* tetragonal copper cadmium germanium selenide, under biaxial strain of +2% in the (001) plane: PBEsol+D3(BJ) energy relative to the unstrained cell 3.392 meV/atom, mean in-plane stress, positive in tension 1.285 GPa